Computed values

Task: estimate the optB88-vdW//rev-vdW-DF2 result for the dissociation step C2_ads → 2 C_ads on Cu(111) (remark: the same calculation in rev-vdW-DF2 missed its lab check; only an estimate, as no saddle converged; the top lies below the separated reactants or products).
Answer: transition-state energy relative to the adsorbed reactant 2.81 eV

Task: estimate the rev-vdW-DF2 result for dissociation of adsorbed HCO into adsorbed CH and an adsorbed O atom on Si-terminated PtSi(011) (axes b < a < c) (remark: this method missed its lab check).
Answer: transition-state energy relative to the adsorbed reactant 1.27 eV

Q: What does RPBE//rev-vdW-DF2 give for the reaction CCHCHCHCCHCHC* → CHCHCHC* + CCHCHC* on Rh(111)?
A: The transition-state energy relative to the adsorbed reactant is 1.23 eV.

Task: estimate the rev-vdW-DF2 result for the elementary step SiHCl* + * → SiCl* + H* on Mo(110) (remark: this method missed its lab check).
Answer: transition-state energy relative to the adsorbed reactant 0.13 eV

Q: What does RPBE//rev-vdW-DF2 give for the reaction Sc(Me-amd)* → Sc(CH3NC(CH3)NCH2)* + H* on Al/Sc-terminated Al3Sc(111) (Me-amd: N,N'-dimethylacetamidinate)?
A: The transition-state energy relative to the adsorbed reactant is 1.22 eV.

Q: What does rev-vdW-DF2 give for the reaction NH2N* → NHN* + H* on Hf/N-terminated HfN(100) (remark: this method missed its lab check; the program warned about an electronic state)?
A: The transition-state energy relative to the adsorbed reactant is 0.73 eV.

Task: estimate the RPBE//rev-vdW-DF2 result for the reaction CH3NH2* → CH3* + NH2* on Ni/Si-terminated NiSi(111).
Answer: transition-state energy relative to the adsorbed reactant 1.63 eV and ETS relative to the gas-phase reactant 0.77 eV

Q: What does r2SCAN+rVV10//rev-vdW-DF2 give for the reaction Al(CH3CH(CH2)CH3)(Me-amd)* → Al(CH3CH(CH2)CH3)* + Me-amd* on Al/Co-terminated CoAl(110) (Me-amd: N,N'-dimethylacetamidinate) (remark: the same calculation in rev-vdW-DF2 missed its lab check; the slab's lower magnetic state isn't used)?
A: The transition-state energy relative to the adsorbed reactant is 0.18 eV.

Q: What does r2SCAN+rVV10//rev-vdW-DF2 give for SiClF(ads) → SiCl(ads) + F(ads) on Si-terminated RhSi(011) (MnP type, axes b < a < c) (remark: the same calculation in rev-vdW-DF2 missed its lab check)?
A: The transition-state energy relative to the adsorbed reactant is 0.53 eV.

Q: What does optB88-vdW//rev-vdW-DF2 give for the reaction Ni(CH2CHCH2)(Cp)* → Ni(cyclo[CCHCHCHCH])(CH2CHCH2)* + H* on Al/Ni-terminated NiAl(110) precovered with 0.6 Ni(Cp) per nm² (1.64 nm² cell) (remark: the same calculation in rev-vdW-DF2 missed its lab check on clean surfaces' barriers; DFT didn't follow the whole path)?
A: The transition-state energy relative to the adsorbed reactant is 0.76 eV, the reverse Ea relative to isolated adsorbed products is 1.31 eV and the ETS relative to the gas-phase reactant is -0.11 eV.

Task: estimate the optB88-vdW//rev-vdW-DF2 result for I atom transfer from adsorbed SiI2OH to the Si-terminated (112) surface of tetragonal MoSi2, leaving SiIOH* (remark: the same calculation in rev-vdW-DF2 missed its lab check).
Answer: transition-state energy relative to the adsorbed reactant 0.10 eV

Task: estimate the rev-vdW-DF2 result for the reaction IrO(MeCp)* → IrO* + (MeCp)* on Ir(111) (remark: this method missed its lab check; the path may rise further; only an estimate, as no saddle converged).
Answer: transition-state energy relative to the adsorbed reactant 1.07 eV

Task: estimate the rev-vdW-DF2 result for bond cleavage in SiH2CH3* to yield CH3* and SiH2* on the Si-terminated HfSi(210) slab (bulk cell with b < c < a) (remark: this method missed its lab check; the barrier may be far too high, as the path may not begin at the reactant's lowest pose).
Answer: transition-state energy relative to the adsorbed reactant 1.22 eV

Q: What does rev-vdW-DF2 give for the reaction Me-amd* → CH3CNCH3* + CH3N* on Al-terminated θ-CuAl2(001) (Me-amd: N,N'-dimethylacetamidinate) (remark: this method missed its lab check)?
A: The transition-state energy relative to the adsorbed reactant is 0.47 eV.

Task: estimate the RPBE//rev-vdW-DF2 result for the surface reaction Al(C2H5)Cl2_ads → Al(C2H5)Cl_ads + Cl_ads on RhAl(110), Al/Rh termination.
Answer: transition-state energy relative to the adsorbed reactant 0.10 eV and ETS relative to the gas-phase reactant -0.65 eV

Q: What does optB88-vdW//rev-vdW-DF2 give for the surface reaction SiClI3_ads → SiI3_ads + Cl_ads on CoSi(100), Co/Si termination (remark: the same calculation in rev-vdW-DF2 missed its lab check; an adsorbate has partly split)?
A: The transition-state energy relative to the adsorbed reactant is 1.07 eV.

Task: estimate the RPBE//rev-vdW-DF2 result for the surface reaction AlClI2_ads → AlClI_ads + I_ads on IrAl(110), Al/Ir termination.
Answer: transition-state energy relative to the adsorbed reactant 0.06 eV and ETS relative to the gas-phase reactant -1.92 eV

Q: What does rev-vdW-DF2 give for cyclo[CH2CH2CH2CH2CHCH]* + * → cyclo[CH2CH2CH2CHCHCH]* + H* over Co(0001) (remark: this method missed its lab check)?
A: The transition-state energy relative to the adsorbed reactant is 0.25 eV and the ETS relative to the gas-phase reactant is -0.83 eV.

Q: What does optB88-vdW//rev-vdW-DF2 give for the reaction Ti(N(CH3)2)(NH)* → Ti(N(CH3)2)N* + H* on N/Ti-terminated TiN(100) (remark: the same calculation in rev-vdW-DF2 missed its lab check; the barrier may be too low, as DFT didn't follow the whole path)?
A: The transition-state energy relative to the adsorbed reactant is 1.02 eV.

Q: What does r2SCAN+rVV10//rev-vdW-DF2 give for Ta(HN(CH3)2)(NH)(ad) → Ta(NH)(ad) + HN(CH3)2(ad) (ε-TaN(10-11) slab, N termination) (remark: the same calculation in rev-vdW-DF2 missed its lab check; the barrier may be too low, as DFT didn't follow the whole path; the barrier may be far too high, as the path may not begin at the reactant's lowest pose)?
A: The transition-state energy relative to the adsorbed reactant is 1.15 eV.

Q: What does r2SCAN+rVV10//rev-vdW-DF2 give for the reaction CH3OH* → CH3* + OH* on Si-terminated Mo3Si(110) (remark: the same calculation in rev-vdW-DF2 missed its lab check)?
A: The transition-state energy relative to the adsorbed reactant is 1.55 eV and the ETS relative to the gas-phase reactant is 0.71 eV.

Task: estimate the rev-vdW-DF2 result for CH2NC* → CH2* + CN* over Ni-terminated δ-Ni2Si (100) (b < a < c) (remark: this method missed its lab check).
Answer: transition-state energy relative to the adsorbed reactant 0.73 eV

Task: estimate the RPBE//rev-vdW-DF2 result for AlH(CH3O)(ads) → AlH(ads) + CH3O(ads) on Al3Ta(110) with Al termination (remark: the saddle has no imaginary mode on a rigid slab; the top lies below the separated reactants or products).
Answer: transition-state energy relative to the adsorbed reactant 0.60 eV

Task: estimate the rev-vdW-DF2 result for Ni(CH2CHCH2)2(ads) → Ni(CH2CHCH2)(ads) + CH2CHCH2(ads) on NiSi2(111) with Si termination (remark: this method missed its lab check).
Answer: transition-state energy relative to the adsorbed reactant 0.17 eV and ETS relative to the gas-phase reactant -2.73 eV